First-principles data

r2SCAN shifted to the HSE06 gap gives Cd2(SO4)(OH)2 in C2/c a n_a(589 nm) of 1.68, a refractive index at 589 nm normal to the ab plane of 1.70 and a refractive index along the b axis at 589 nm of 1.71.
r²SCAN predicts that Ba(PF6)Cl in R3m has an energy above the convex hull of 5 meV per atom, an atomization energy per atom of 4.43 eV atom⁻¹ and a density ρ of 3.26 g/cm^3.
r2SCAN+rVV10 predicts that InBr in I41/amd has a first-neighbor distance r(In–Br) of 2.98 Å.
r²SCAN gives HfCr2Al4 in I4/mmm a Cr–Cr nearest-neighbor distance of 2.54 Å, an Al–Al nearest-neighbor distance of 2.57 Å and a first-neighbor distance r(Hf–Al) of 2.83 Å.
r²SCAN predicts that NaHoCr2O8 in I-4m2 has a V/N of 13.0 Å3/atom.
r2SCAN+rVV10 gives PbTcO4I in C2/m an effective electron mass at 12° to the a direction of 2.2 m₀, an electron mass parallel to the b-axis of 4.3 m₀ and an electron effective mass at 12° from the normal to the ab plane of 9.5 m₀.
r2SCAN shifted to the HSE06 gap gives AgCO2N3 in Pbcm a n_∞ of 1.85, an electronic dielectric constant of 3.42, a refractive index at a wavelength of 589 nm of 1.90, a static electronic birefringence of 0.526, a birefringence at a wavelength of 589 nm of 0.572 and an Abbe number of 22.
r²SCAN gives Cs3P6N11 in P4132 a mean atoms-in-molecules (AIM) charge on Cs of 0.85 e, a mean atoms-in-molecules (AIM) charge on P of 3.63 e and a mean atoms-in-molecules (AIM) charge on N of -2.21 e.